First-principles data

Task: estimate the HSE06 result for Ba2InO3F [P4/nmm].
Answer: calculated smallest direct gap 4.463 eV

Q: What does HSE06@PBE give for monoclinic In2TaNbO8 [P2] (-1.2% biaxial strain in the (010) plane)?
A: The calculated smallest direct gap is 5.529 eV.

Q: What does DD-r2SCANH give for Y2C3N6 [C2/m] (+2.4% biaxial strain in the (001) plane)?
A: The calculated smallest direct gap is 4.605 eV.

Q: What does DD-PBE0 give for Cd3HgS4 [Amm2] (-1.5% biaxial strain in the (010) plane)?
A: The calculated smallest direct gap is 1.644 eV and the 50th-percentile optical transition energy is 6.330 eV.

Q: What does HSE06 give for monoclinic LaAuSe2 [Pc]?
A: The calculated smallest direct gap is 2.768 eV.

Task: estimate the DD-r2SCANH result for C4H6N2S2Ge [Pmmn].
Answer: calculated smallest direct gap 6.452 eV

Q: What does MS-PBEl give for Sc4InAl2N7 [R-3m] (at 4.5 GPa)?
A: The calculated smallest direct gap is 1.874 eV.

Q: What does r²SCAN give for In2Ga3As2P3 [Imm2]?
A: The calculated smallest direct gap is 1.007 eV.

Q: What does M08-SO give for MgAg2SiTe4 [I-42m]?
A: The calculated smallest direct gap is 3.009 eV.

Task: estimate the WC result for tetragonal Cu2HgSiS4 [I-42m].
Answer: calculated smallest direct gap 0.389 eV

Q: What does r²SCAN give for Ga3Al5P7As [R3m] (+1.5% biaxial strain in the (0001) plane, other dimensions held)?
A: The calculated smallest direct gap is 1.966 eV.

Q: What does HSE06 give for Ir2SbAsS2 [P21] (+4.5% shear strain between [100] and [010])?
A: The calculated smallest direct gap is 2.351 eV, the elastic strain energy is 10.32 meV atom⁻¹ and the σ_shear is 4.243 GPa.